When Mg2Ag3In3 (P-6m2, No. 187) is calculated with TPSS, the near-Fermi-level density of states (DOS, window half-width ≈ 0.2 eV) is 0.297 states/eV per atom.
When HfVSe4 (Cmmm, No. 65) is calculated with DFT (PBEsol), the near-Fermi-level density of states (DOS, window half-width ≈ 0.2 eV) is 0.648 states/eV per atom, the spin polarisation in the vicinity of the Fermi level is 82.56 % and the largest local spin magnetic moment μ_spin is 1.319 Bohr magnetons.
We ran DFT (PBE) on NaLiMn2S4 (Pm) (-4.5% biaxial strain in the (001) plane, other dimensions held) and found that its near-Fermi-level density of states (DOS, window half-width ≈ 0.2 eV) is 0.405 states/eV per atom, its spin polarisation in the vicinity of the Fermi level is 99.99 %, its largest local spin magnetic moment μ_spin is 3.757 Bohr magnetons, its E_strain is 15.26 meV/atom and its mean in-plane stress σ∥ (positive = tensile) is -2.587 GPa.
When ordered Ta0.8Nb0.2N (Amm2, No. 38) (-3% equibiaxial strain in (001)) is calculated with DFT-LDA, the near-Fermi-level density of states (DOS, window half-width ≈ 0.2 eV) is 0.070 states/eV per atom.
We ran DFT (PBE) on TiAs (Fm-3m, No. 225) and found that its near-Fermi-level density of states (DOS, window half-width ≈ 0.2 eV) is 0.754 states/eV per atom and its mean carrier speed at the Fermi energy is 4.459 10⁵ m/s.
We ran WC on a two-dimensional crystal of SnSSe (using the WSSe cell parameters) and found that its near-Fermi-level density of states (DOS, window half-width ≈ 0.2 eV) is 0.599 states/eV per atom.
When HfTi3 (P-6m2) is calculated with RPBE, the near-Fermi-level density of states (DOS, window half-width ≈ 0.2 eV) is 1.067 states/eV per atom and the mean carrier speed at the Fermi energy is 2.516 10⁵ m/s.
We ran LDA (VWN) on antiperovskite ZnCNi3 (+1% equibiaxial strain in (001)) and found that its near-Fermi-level density of states (DOS, window half-width ≈ 0.2 eV) is 0.831 states/eV per atom.